Computed values

r2SCAN meta-GGA gives the point defect Mn<sub>i</sub> in zinc blende GeSi (atomically ordered alloy, net magnetization 4 μB/cell (q = +1), 3 μB/cell (q = 0)) (remark: the spin is unsure; such values missed their lab check) a relaxation energy (charge +1, from the geometry of charge 0) of 0.08 eV, a Huang Rhys factor (charge +1, from the geometry of charge 0) of 5.3, an effective phonon energy (charge +1, along the +1/0 configuration coordinate) of 16 meV, a relaxation energy (charge 0, from the geometry of charge +1) of 0.09 eV, a Huang Rhys factor (charge 0, from the geometry of charge +1) of 5.1 and an effective phonon energy (charge 0, along the +1/0 configuration coordinate) of 17 meV.

HISS gives the Li<sub>Ga</sub>–H<sub>i</sub> center in wurtzite GaN in P6<sub>3</sub>mc, No. 186 (N↑ − N↓ equivalent to 1 μB at q = 0 and 0 μB at q = -1) (remark: such values missed their lab check) a relaxation energy (charge 0, from the geometry of charge -1) of 0.75 eV, a Huang Rhys factor (charge 0, from the geometry of charge -1) of 18, an effective phonon energy (charge 0, along the 0/-1 configuration coordinate) of 37 meV, a relaxation energy (charge -1, from the geometry of charge 0) of 0.85 eV, a Huang Rhys factor (charge -1, from the geometry of charge 0) of 19 and an effective phonon energy (charge -1, along the 0/-1 configuration coordinate) of 41 meV.

DD-r²SCAN gives the Zn<sub>Si</sub>–Li<sub>i</sub> center in diamond cubic Si in Fd-3m, No. 227 (N↑ − N↓ equivalent to 1 μB at q = 0 and 0 μB at q = -1) (remark: from an extrapolated curve; such values missed their lab check) a relaxation energy (charge 0, from the geometry of charge -1) of 0.06 eV and a Huang Rhys factor (charge 0, from the geometry of charge -1) of 2.7.

HSE06 hybrid DFT predicts that Rh on Al's site in α-Al2O3 in R-3c (net spin 1 μB at charge -1 and 2 μB at charge -2) (remark: such values missed their lab check) has a relaxation energy (charge -1, from the geometry of charge -2) of 1.61 eV, a Huang Rhys factor (charge -1, from the geometry of charge -2) of 26, an effective phonon energy (charge -1, along the -1/-2 configuration coordinate) of 55 meV, a relaxation energy (charge -2, from the geometry of charge -1) of 1.67 eV, a Huang Rhys factor (charge -2, from the geometry of charge -1) of 29 and an effective phonon energy (charge -2, along the -1/-2 configuration coordinate) of 51 meV.

r2SCAN meta-GGA predicts that interstitial Ag in monoclinic HfO2 in P21/c (net spin 1 μB at charge +2 and 0 μB at charge +1) (remark: such values missed their lab check) has a relaxation energy (charge +1, from the geometry of charge +2) of 1.37 eV.

DD-r²SCAN gives the point defect Pt<sub>i</sub> in 4H-CSi in P6<sub>3</sub>mc, No. 186 (N↑ − N↓ equivalent to 1 μB at q = +1 and 0 μB at q = 0) (remark: such values missed their lab check) a relaxation energy (charge +1, from the geometry of charge 0) of 0.45 eV, a Huang Rhys factor (charge +1, from the geometry of charge 0) of 15, an effective phonon energy (charge +1, along the +1/0 configuration coordinate) of 25 meV, a relaxation energy (charge 0, from the geometry of charge +1) of 0.73 eV, a Huang Rhys factor (charge 0, from the geometry of charge +1) of 16 and an effective phonon energy (charge 0, along the +1/0 configuration coordinate) of 43 meV.

HISS gives the point defect V<sub>Si</sub> in α-quartz O<sub>2</sub>Si in P3<sub>2</sub>21, No. 154 (net magnetization 1 μB (q = -3), 0 μB (q = -4), metastable geometry for q = -4) (remark: an unsure charge correction; such values missed their lab check) a relaxation energy (charge -4, from the geometry of charge -3) of 2.19 eV.

DD-r²SCAN gives the point defect Hg<sub>Ga</sub> in GaInO<sub>4</sub>Zn in P2/m, No. 10 (cation-ordered structure, total magnetic moment 1 μB for q = 0 and 0 μB for q = -1) (remark: such values missed their lab check) a relaxation energy (charge 0, from the geometry of charge -1) of 0.81 eV, a Huang Rhys factor (charge 0, from the geometry of charge -1) of 21, an effective phonon energy (charge 0, along the 0/-1 configuration coordinate) of 32 meV, a relaxation energy (charge -1, from the geometry of charge 0) of 0.88 eV, a Huang Rhys factor (charge -1, from the geometry of charge 0) of 24 and an effective phonon energy (charge -1, along the 0/-1 configuration coordinate) of 31 meV.

DD-r²SCAN gives the point defect C<sub>i</sub> in β-N<sub>4</sub>Si<sub>3</sub> (net magnetization 1 μB (q = +1), 2 μB (q = 0), metastable geometry for q = +1) (remark: from an extrapolated curve; such values missed their lab check) a relaxation energy (charge +1, from the geometry of charge 0) of 1.91 eV.

r2SCAN meta-GGA predicts that a vacancy of O next to interstitial H in β-Ga2O3 in C2/m (on the O site with 3 Ga neighbours at a mean 1.91 Å, net spin 0 μB at charge +3 and 1 μB at charge +2, in a metastable form at charge +3) (remark: it has rearranged away from the named sites; one charge is never the lowest (negative U); the pair isn't bound at some charges; from an extrapolated curve; such values missed their lab check) has a relaxation energy (charge +2, from the geometry of charge +3) of 1.77 eV.